Computed values

- orthorhombic GaTi4N2 in Cmcm: r2SCAN reflectance (λ = 450 nm) 49 %, reflectance (λ = 550 nm) 48 %, reflectance (λ = 633 nm) 50 %, reflectance (λ = 650 nm) 51 %
- hexagonal Hg3Dy in P6_3/mmc: r2SCAN reflectance (λ = 450 nm) 59 %, reflectance (λ = 550 nm) 64 %, reflectance (λ = 633 nm) 72 %, reflectance (λ = 650 nm) 73 %
- Ca3Ir8B6 in Fmmm: r2SCAN reflectance (λ = 450 nm) 43 %, reflectance (λ = 550 nm) 46 %, reflectance (λ = 633 nm) 50 %, reflectance (λ = 650 nm) 50 %
- CaMg4In15 in P4/mmm: r2SCAN reflectance (λ = 450 nm) 87 %, reflectance (λ = 550 nm) 88 %, reflectance (λ = 633 nm) 89 %, reflectance (λ = 650 nm) 89 %